DFT results

| formula | system | method | remark | log10 of the ratio of the uptake rate on Ru(0001) to that on SiOCH at 150 °C | log10 of the ratio of the uptake rate on Ru(0001) to that on SiOCH at 250 °C | log10 of the ratio of the uptake rate on Ru(0001) to that on SiOCH at 350 °C |
|---|---|---|---|---|---|---|
| bare Ru(0001) surface versus a methylated amorphous SiO2 surface used to model SiOCH, with 2.8 Si-CH3 and 1.4 OH per nm² | initial uptake of bis(cyclopentadienyl)ruthenium after the inhibitor acetylacetone (enol) (100 Pa; a layer with a one-molecule gap in each cell wherever it stays), 10 Pa precursor partial pressure | transition-state theory on optB88-vdW//r²SCAN+rVV10 (no better than guessing on published processes) | r2SCAN+rVV10 missed its lab check on sticking probabilities; first steps on ideal surfaces, not a film's selectivity; one patch of a glass that a learned potential made; the slab may have a lower form; this approach missed its lab check on selectivity; uptake on Ru(0001) may be too high; uptake on SiOCH may be too low | 19.0 | 15.0 | 12.2 |